Simulation summary

cubic TiFeCuSn (F-43m) by r²SCAN -> intraband plasma frequency 3.69 eV, root-mean-square Fermi velocity 4.50 ×10⁵ m/s, electrical resistivity times electron MFP 17.5 ×10⁻¹⁶ Ω m²
hexagonal La8Te (P-62m) by r²SCAN -> net magnetization 0.052 T, spin polarisation at the Fermi level 8 %
tetragonal VIr2Pt (P4/mmm) by r²SCAN -> minimum iridium–platinum bond distance d_min 2.70 Å, minimum vanadium–iridium bond distance d_min 2.70 Å
triclinic RbNa2AgF8 (P-1) by HSE06 -> magnitude of the largest F magnetic moment within atomic spheres 0.48 μB, magnitude of the largest Ag magnetic moment within atomic spheres 0.38 μB
orthorhombic calcium selenate (CaSeO4) (Cmcm) by r²SCAN -> CBM effective mass 0.61 m₀
hexagonal Hf2PTe (P63/mmc) by r²SCAN -> K_0 113 GPa
CaRh6Ge3Sb (P-6m2) by r²SCAN (remark: metallic, and in good metals electrons carry most of the heat) -> K/μ 2.52, longitudinal speed of sound 5.37 km s⁻¹, transverse elastic wave velocity v_t 2.73 km s⁻¹, average sound speed v_avg 3.06 km s⁻¹, θ_D 361 K, minimum phonon thermal conductivity 0.94 W m⁻¹ K⁻¹
rhombohedral Pb3Bi2Se6 (R-3m) by r²SCAN+rVV10 -> Se 4p orbital occupancy per atom 4.6, normalized first moment of the occupied Se 4p projected density of states about the VBM -2.41 eV
trigonal CsAgIn2Br8 (P-3) by HSE06 -> theoretical electronic band gap 3.19 eV
rhombohedral Ni3PtGa3Al (R3) by r²SCAN -> intraband plasma frequency 3.06 eV, root-mean-square Fermi velocity 4.12 ×10⁵ m/s, electrical resistivity times electron MFP 22.3 ×10⁻¹⁶ Ω m², smallest principal plasma frequency 3.02 eV, maximum plasma frequency 3.08 eV, ρλ product along the best axis 22.1 ×10⁻¹⁶ Ω m²
orthorhombic Ca2Ni2GaC (Immm) by r²SCAN -> average imaginary part of the interband relative permittivity (800–2500 nm) 13
trigonal TlPbYBr6 (P-31c) by r²SCAN+rVV10 -> hole eff. mass (ab plane) 0.95 m₀, effective hole mass along the crystallographic c axis 1.5 m₀
orthorhombic NiAuF (Pmn21) by r²SCAN -> elastic constant C44 61.5 GPa, elastic constant C55 21.7 GPa, elastic constant C66 28.4 GPa
MgGeP2 (I-42d) by r²SCAN -> modulus of rigidity 35.1 GPa, modulus of elasticity 90.5 GPa, Poisson ratio 0.29, theoretical density 2.99 g cm⁻³, K 71.1 GPa, universal anisotropy 0.93; vs lab value: MgGeP2 (sphalerite, F-43m): density = 2.92 g/cm³ (298 K, X-ray)
CaIrIn (Pnma) by r²SCAN -> color coordinate L* 81, CIELAB a* (+ red, − green) -2, b* value 0.00, CIELAB chroma C* 2
Ba2NiSi3 (P-62m) by r²SCAN -> K_0 53 GPa